DFT results

r2SCAN+rVV10 gives BiInO3 (Pna21) an energy separation to the next conduction band at the CBM of 0.12 eV, a smallest separation ΔE_min to the next band for near-edge hole states of 0.00 eV, an effective hole mass m_h* along the direction of smallest mass of 2.05 mₑ, a maximum eigenvalue of the hole effective-mass tensor of 3.96 mₑ, a magnitude of the exchange splitting of the valence band edge of 0.00 eV and a separation ΔE between the top valence band and the next lower band at the hole band edge of 0.00 eV.
r2SCAN+rVV10 gives orthorhombic La3GaO6 (Cmc2_1) an energy separation to the next conduction band at the CBM of 0.72 eV, a smallest separation ΔE_min to the next band for near-edge hole states of 0.01 eV, an effective hole mass m_h* along the direction of smallest mass of 2.01 mₑ, a maximum eigenvalue of the hole effective-mass tensor of 14.31 mₑ, a magnitude of the exchange splitting of the valence band edge of 0.00 eV and a separation ΔE between the top valence band and the next lower band at the hole band edge of 0.08 eV.